Calculations on trigonal Rh$_{2}$MgYGe$_{2}$ (space group P-3m1, #164) with BEEF-vdW yield a near-Fermi-level density of states (DOS, window half-width ≈ 0.2 eV) of 0.467 states/eV per atom.

Calculations on Mg2YFe2 (space group I4/mmm) with SevenNet-0 (machine-learned potential) yield an E$_{f}$ of 0.25 eV per atom.

With HSE06, we obtain for tetragonal PdRuZr$_{4}$ (space group P4/mmm, #123) an E$_{f}$ of -0.54 eV per atom.

Calculations on trigonal Ti$_{2}$ZrZn$_{3}$N$_{6}$ (space group P31m, #157) with r²SCAN yield an average electron effective mass of 3.19 m_e.

Calculations on tetragonal Al$_{2}$ZnNiEu (space group I4mm, #107) with HSE06 yield a V/N of 19.1 Å3/atom.

Calculations on cubic ordered Al$_{0.75}$In$_{0.25}$As (space group P-43m, #215) with r²SCAN (remark: without LO-TO splitting) yield a highest optical phonon frequency at Γ of 368 cm-1.

Calculations on triclinic AuPbSnBr$_{7}$ (space group P1, #1) with PBEsol yield a bulk modulus B$_{0}$ of 15 GPa.

With PBEsol, we obtain for ScCu3Al2O6 (space group P-3m1) an elastic stiffness coefficient c$_{33}$ of 510.5 GPa, an elastic stiffness coefficient c$_{44}$ of 30.52 GPa, a polycrystalline Poisson's ratio ν (Hill average) of 0.329, a longitudinal acoustic velocity (polycrystalline average) of 7.130 km/s, a shear sound speed (polycrystalline) of 3.602 km/s and an elastic Debye temperature θ$_{D}$ of 544.3 K.

Calculations on tetragonal CuPtIr (space group P4/nmm, #129) with HSE06 yield a calculated bandgap energy of 0.00 eV.

With r²SCAN, we obtain for Mg4CsPAs2 (space group P4/mmm) (P = 3 GPa) (remark: without LO-TO splitting) a highest optical phonon frequency at Γ of 340 cm-1.

Calculations on tetragonal SnV (space group I4/mmm, #139) with rev-vdW-DF2 yield a near-Fermi-level density of states (DOS, window half-width ≈ 0.2 eV) of 0.737 states/eV per atom and a mean carrier speed at the Fermi energy of 3.115 10⁵ m/s.

With optB88-vdW, we obtain for rhombohedral CoNi$_{3}$Nb$_{2}$ (space group R-3m, #166) (under 10 GPa pressure) a calculated bandgap energy of 0.00 eV.

Calculations on rhombohedral Sb ((11-20)-plane biaxial strain: -0.5%) with HSE06 yield a lowest Γ-point phonon frequency excluding acoustic modes (imaginary reported as negative) of 126.8 cm-1.

Calculations on Ti3Ag2NiGaAl2 (space group Amm2) with HSE06 yield a V/N of 15.5 Å3/atom.

With BEEF-vdW, we obtain for monoclinic TaHfCa$_{2}$N$_{4}$ (space group P2/m, #10) an E$_{f}$ of -1.39 eV per atom.

With SevenNet-0 (machine-learned potential), we obtain for B1 ScSe a total energy with respect to the P63/mmc structure of -21.28 meV atom⁻¹.

Calculations on tetragonal VTlCs$_{2}$Se$_{4}$ (space group I-42m, #121) (under 0.5 GPa pressure) with PBEsol yield a V/N of 33.1 Å3/atom.

With DD-r2SCANH, we obtain for tetragonal BiCaO$_{2}$I (space group I4mm, #107) a calculated minimum direct energy gap of 3.827 eV.

With PBEsol, we obtain for tetragonal Zn$_{2}$Ag$_{2}$Y (space group I4/mmm, #139) (remark: without LO-TO splitting) a highest optical phonon frequency at Γ of 240 cm-1.

With PBEsol, we obtain for monoclinic NaClF$_{2}$ (space group C2/m, #12) a ⟨d$_{NN}$⟩ (Na site, 6-fold coordination) of 2.358 Å.

With HISS, we obtain for tetragonal Ni$_{2}$Ta$_{3}$ (space group I4/mmm, #139) a V/N of 15.0 Å3/atom.

With PBEsol, we obtain for SrMg5P4 (space group P-3m1) an average electron effective mass of 0.47 m_e.

Calculations on Y5Ag (space group P4/mmm) with r²SCAN yield a near-Fermi-level density of states (DOS, window half-width ≈ 0.2 eV) of 1.512 states/eV per atom, a direction-averaged Drude plasma frequency of 3.266 eV, a bare in-plane plasma frequency ω$_{p}$,ab of 3.677 eV, a directionally averaged resistivity–mean free path product of 13.83 10⁻¹⁶ Ω m², a bulk resistivity × MFP, basal plane of 11.35 10⁻¹⁶ Ω m² and a ρλ product along [001] of 24.62 10⁻¹⁶ Ω m².

Calculations on Zr2PtNiGe2 (space group R3m) with LDA yield a direction-averaged hole mass m$_{h}$ (harmonic mean) of 0.708 m_e.

With PET-OMAD-S (machine-learned potential), we obtain for trigonal Ca$_{2}$SrP$_{2}$ (space group P-3m1, #164) a V/N of 27.7 Å3/atom.

Calculations on cubic AuGeSb (space group P2$_{1}$3, #198) with r²SCAN (remark: without LO-TO splitting) yield a highest optical phonon frequency at Γ of 201 cm-1.

With HSE06, we obtain for orthorhombic InTeS (space group Cmcm, #63) (under 4.5 GPa pressure) a lowest Γ-point phonon frequency excluding acoustic modes (imaginary reported as negative) of 23.88 cm-1.

Calculations on orthorhombic Al$_{3}$Cu$_{2}$PtIr$_{2}$ (space group Cmm2, #35) with PBEsol yield a lowest Γ-point phonon frequency excluding acoustic modes (imaginary reported as negative) of 56.45 cm-1, an EPC constant λ of 0.376 and a mean free path of electrons at 300 K of 7.467 nm.

With AM05, we obtain for monoclinic Al$_{2}$PdCuTa$_{2}$ (space group C2/m, #12) a near-Fermi-level density of states (DOS, window half-width ≈ 0.2 eV) of 0.675 states/eV per atom.

With PET-OMat-S (machine-learned potential), we obtain for orthorhombic ordered Mg$_{0.75}$Cd$_{0.25}$O (space group Cmmm, #65) (remark: without LO-TO splitting) a highest optical phonon frequency at Γ of 554 cm-1.

Calculations on Zr4RhCu (space group Cmmm) with PBEsol yield a lowest Γ-point phonon frequency excluding acoustic modes (imaginary reported as negative) of 74.65 cm-1.

With rev-vdW-DF2, we obtain for orthorhombic HgAgSr$_{2}$ (space group Amm2, #38) a lowest Γ-point phonon frequency excluding acoustic modes (imaginary reported as negative) of 58.00 cm-1.